Simulation summary

Compound; Symmetry; System; Method; Remark; Result
HfMoS₃Te; P3m1; at 2 GPa; r²SCAN; -; calculated energy gap 0.00 eV
CsTl₂I₃; P3̄m1; in the unit cell of CsK₂I₃; LDA; without LO-TO splitting; maximum zone-center phonon frequency (no LO-TO splitting) 92 cm-1